DFT results

orthorhombic CsTl2I3 (Immm); the study of doping limits (r2SCAN+rVV10, against HSE06's band edges); upper limit of the Fermi level under n-type doping, measured down from the CBM 0.49 eV; p-type pinning energy relative to the VBM 0.25 eV
monoclinic Cs2SiTe3 (C2/m); the study of doping limits (r2SCAN, against HSE06's band edges); upper limit of the Fermi level under n-type doping, measured down from the CBM -0.05 eV
cubic GaRhCl6 (P4332); the study of doping limits (r2SCAN, against HSE06's band edges); upper limit of the Fermi level under n-type doping, measured down from the CBM -0.14 eV
tetragonal Mg4TeSe2S (P-4m2); the study of doping limits (r2SCAN+rVV10, against HSE06's band edges); upper limit of the Fermi level under n-type doping, measured down from the CBM -0.52 eV; p-type pinning energy relative to the VBM 0.09 eV
orthorhombic Ba3WN4 (Pbca); the study of doping limits (r2SCAN, against HSE06's band edges); upper limit of the Fermi level under n-type doping, measured down from the CBM -0.49 eV; p-type pinning energy relative to the VBM 0.93 eV; larger of the n-type and p-type doping limits 0.93 eV
Ba11Te3Se6F4 (R-3m); the study of doping limits (r2SCAN+rVV10, against HSE06's band edges); upper limit of the Fermi level under n-type doping, measured down from the CBM -1.28 eV
rhombohedral lanthanum rhodium oxide (R-3c); the study of doping limits (r2SCAN, against HSE06's band edges); upper limit of the Fermi level under n-type doping, measured down from the CBM 0.66 eV
orthorhombic Ba2HgO2Cl2 (Cmce); the study of doping limits (r2SCAN, against HSE06's band edges); upper limit of the Fermi level under n-type doping, measured down from the CBM 2.14 eV
LiIO2Cl2 (Cmcm); the study of doping limits (r2SCAN, against HSE06's band edges); upper limit of the Fermi level under n-type doping, measured down from the CBM 1.40 eV; p-type pinning energy relative to the VBM 1.38 eV
Mg3BN3 (P63/mmc); the study of doping limits (r2SCAN, against HSE06's band edges); upper limit of the Fermi level under n-type doping, measured down from the CBM -1.20 eV; p-type pinning energy relative to the VBM 0.42 eV
tetragonal In2TeSe4 (I4/m); the study of doping limits (r2SCAN+rVV10, against HSE06's band edges); upper limit of the Fermi level under n-type doping, measured down from the CBM 0.38 eV; p-type pinning energy relative to the VBM 0.64 eV
cassiterite (tin(IV) oxide); the study of doping limits (r2SCAN, against HSE06's band edges); upper limit of the Fermi level under n-type doping, measured down from the CBM -2.45 eV; p-type pinning energy relative to the VBM 0.57 eV
tetragonal Zn5TeSe4 (I-4m2); the study of doping limits (r2SCAN+rVV10, against HSE06's band edges); upper limit of the Fermi level under n-type doping, measured down from the CBM 0.05 eV; p-type pinning energy relative to the VBM -0.48 eV
monoclinic Zn3AsICl2 (Pm); the study of doping limits (r2SCAN+rVV10, against HSE06's band edges); upper limit of the Fermi level under n-type doping, measured down from the CBM 0.48 eV; p-type pinning energy relative to the VBM -0.02 eV; minimum of the electron and hole doping limits -0.02 eV
tetragonal YCuCl4 (I41/a); the study of doping limits (r2SCAN, against HSE06's band edges); upper limit of the Fermi level under n-type doping, measured down from the CBM 3.02 eV
monoclinic La2CuNbO6 (P21/c); the study of doping limits (r2SCAN, against HSE06's band edges); upper limit of the Fermi level under n-type doping, measured down from the CBM 2.27 eV
orthorhombic Na2Hg3S4 (Pbca); the study of doping limits (r2SCAN, against HSE06's band edges); upper limit of the Fermi level under n-type doping, measured down from the CBM 0.45 eV; p-type pinning energy relative to the VBM 0.56 eV
YAgTe2 (P-421m); the study of doping limits (r2SCAN+rVV10, against HSE06's band edges); upper limit of the Fermi level under n-type doping, measured down from the CBM 0.56 eV; p-type pinning energy relative to the VBM -0.13 eV
tetragonal MgAu2I4 (I41/a); the study of doping limits (r2SCAN+rVV10, against HSE06's band edges); upper limit of the Fermi level under n-type doping, measured down from the CBM 2.01 eV
KAlTe2 (C2/c); the study of doping limits (r2SCAN+rVV10, against HSE06's band edges); upper limit of the Fermi level under n-type doping, measured down from the CBM 0.75 eV